indium gallium selenide (InGaSe3) [Cc] by r²SCAN+rVV10 shifted to the HSE06 gap -> calculated onset above band gap 0.17 eV, onset of direct absorption at 10 per μm 2.75 eV, direct absorption at 589 nm 2.0 per μm, efficiency of an ideal solar cell 0.5 μm thick by direct absorption 22.9 %
Rb2KMg2F7 [I4/mmm] by r2SCAN -> electron density of states mass 0.59 m_e, effective density of conduction states at 300 K 1.1e+19 per cm³, distance to the next conduction band 1.50 eV, hole mass 12 m_e, hole density of states mass 15 m_e, effective density of valence states at 300 K 1.5e+21 per cm³
cobalt manganese chromium selenide (CoMnCr2Se6) [R3] by r2SCAN -> plasma frequency 1.49 eV, rms Fermi velocity 2.22 ×10⁵ m/s, resistivity times mean free path 53.1 ×10⁻¹⁶ Ω m², lowest plasma frequency 1.34 eV, highest plasma frequency 1.75 eV, resistivity times mean free path along best axis 40.9 ×10⁻¹⁶ Ω m²
Sr2Pt4AuSn3 intermetallic [P-4m2] by r2SCAN -> volume 22.8 Å³ per atom
Ta4BAs [P4/mcc] by r2SCAN -> reflectance (450 nm) 52 %, reflectance (550 nm) 54 %, reflectance (633 nm) 55 %, reflectance (650 nm) 55 %
Fe2VGe [Fm-3m] by r2SCAN (remark: metallic, and in good metals electrons carry most of the heat) -> bulk over shear modulus 1.75, longitudinal sound speed 6.24 km/s, transverse sound speed 3.56 km/s, mean sound speed 3.95 km/s, Debye temperature 516 K, minimum lattice thermal conductivity 1.4 W/(m K)
SrMnF6 [Fm-3m] by HSE06 -> calculated band gap 5.80 eV
Ga5Al intermetallic [P2_1/m] by r2SCAN -> mean Bader basin volume (Ga) 18.8 Å³, mean Bader basin volume (Al) 13.6 Å³